DFT results

Formula; Symmetry; Case; Method; Remark; Result
CuPt-type InGaP2; -; +3% biaxial strain in (10-10), no Poisson relaxation; DFT-PBEsol; -; "E_strain 20.36 meV atom⁻¹; average in-plane normal stress (+ tensile, − compressive) 4.707 GPa"
monoclinic Ag2HgSnSeS3; No. 8; -; DFT (r2SCAN); -; "mean nearest-neighbour (NN) distance of sulfur for a coordination number of 4 2.524 Å; mean nearest-neighbour (NN) distance of selenium for a coordination number of 4 2.647 Å"
monoclinic AuBS2; No. 4; -; GW (G0W0 from HSE06); -; calculated direct gap Eg,dir 1.816 eV
monoclinic Pd4InGaAl4; No. 12; -3% uniaxial deformation along [001]; hybrid DFT (HSE06); -; calculated VBM–CBM gap 0.00 eV
Pb6Se4S; C2; -; DFT (r2SCAN); -; "ω_max(Γ) of the simulation cell 179.2 cm-1; ΔE_mix vs. C2/m Pb6S5 and C2/m Pb6Se5 5.022 meV atom⁻¹"
cubic CoGe2; No. 225; -; BLYP; -; "density of states N(E) averaged over approximately EF ± 0.2 eV 0.461 states/eV per atom; mean carrier speed at the Fermi energy 5.962 10⁵ m/s"
orthorhombic FrCsPtH2; No. 63; -; MS2; -; volume 26.4 A^3/atom
orthorhombic RuAl2; No. 70; +0.75% uniaxial deformation along [010]; DFT (r2SCAN); -; lowest ω_opt(Γ) (< 0 if imaginary) 133.1 cm-1
Mg2YZn4; I4/mmm; -; r²SCAN+rVV10+SOC; -; formation energy per atom -0.23 eV/atom
tetragonal NbAl; No. 129; -; PET-MAD-S 1.6 (machine-learned potential); -; volume 17.4 A^3/atom
ZrAl3-type Pd3In; No. 139; -1% uniaxial deformation along [001]; MGGAC; -; density of states N(E) averaged over approximately EF ± 0.2 eV 0.276 states/eV per atom
triclinic MoWO6; No. 2; -; DFT (r2SCAN); -; incompressibility 43 GPa
CuSiO3; Pmma; -3% uniaxial strain along [010]; r²SCAN+D3(BJ); not the ground state; "maximum local spin moment 0.719 μ_B; E_strain 11.89 meV atom⁻¹; uniaxial tensile stress (negative in compression) -11.33 GPa"
orthorhombic Fr3CsPt2H4; No. 38; biaxial ε∥ = +3%, (100) plane; hybrid DFT (HSE06); -; "unit cell dimension a 6.342 Å; length of lattice vector b 6.613 Å; lattice constant c 14.09 Å; crystallographic density Dx 6.722 g cm⁻³; average nearest-neighbor distance 2.273 Å; min. Fr–1NN distance 3.176 Å"
RuW2C2N; Amm2; -; DFT (r2SCAN); -; formation energy per atom -0.04 eV/atom
triclinic Y2In2Se3S3; No. 1; -; hybrid DFT (HSE06); -; calculated VBM–CBM gap 1.99 eV